B1WC predicts that MgZn3SeTe3 in R3m has a calculated min. direct gap of 2.311 eV.